Calculated properties

| crystal | case | theory | remark | net growth per cycle (GPC) of W at 100 °C [atoms/nm²] | net growth per cycle (GPC) of W at 200 °C [atoms/nm²] | net growth per cycle (GPC) of W at 300 °C [atoms/nm²] | net growth per cycle (GPC) of W at 400 °C [atoms/nm²] |
|---|---|---|---|---|---|---|---|
| W((CH3)3CN)2(N(CH3)2)2/purge/CH3OH/purge sequence for thermal ALD of W on W(110) | doses: 10 Pa for 2 s then 100 Pa for 10 s, with 5 s purges | a mean-field microkinetic model on optB88-vdW//rev-vdW-DF2 (worse than guessing on published processes) | this model missed its lab check; the model has no sink for the precursor's carbon, so any that stays limits growth; no growth of W, with solid C favoured; that may be false, as this functional puts deposition too far uphill | 0.00 | 0.00 | 0.00 | 0.00 |